[Ca(HO2)(OH)(H2O)5]⁰(aq), distorted pentagonal bipyramidal, singlet, ligand bound by 1 OH, protonated at coordinated O; ligand, in any protonation state: peroxide | ωB97M-V/SMD//B3LYP-D4 with no outer waters | Wiberg bond order from Ca to the ligand's OH: 0.05 | Wiberg index for the calcium–hydroxide bond: 0.11 | smallest Wiberg bond order among the Ca–OH2 bonds: 0.05 | largest Ca–water Wiberg bond order: 0.06